DFT results

Formula & Space group & Method & Result & observed \\
\hline
CaMnO2 & Fd-3m & r2SCAN+U & crystal density 4.29 g/cm^3; signed distance to the hull of all other phases (positive above) 24 meV per atom & - \\
BaRh2O4 & P21/m & r2SCAN & total magnetic moment per atom 0.00 μ_B/atom & - \\
LaRuIn5 & P4/mmm & r2SCAN & bulk modulus K 74 GPa & - \\
Na2TiCl4 & Pbam & r2SCAN+U & total magnetic moment per atom 0.00 μ_B/atom & - \\
CuI & C2/m & vdW-DF-cx & ΔHf -0.04 eV/atom & CuI (F-43m): formation enthalpy = -67.8 kJ/mol (298.15 K) \\
Hg3AsSe4Cl & P63mc & r2SCAN+rVV10 & total magnetic moment per atom 0.00 μ_B/atom & - \\
V2OCl2 & Fddd & r2SCAN+U & total magnetic moment per atom 0.00 μ_B/atom & - \\
LaCeTeF4 & R3m & r2SCAN+U & crystal density 6.40 g/cm^3; signed distance to the hull of all other phases (positive above) -6 meV per atom & - \\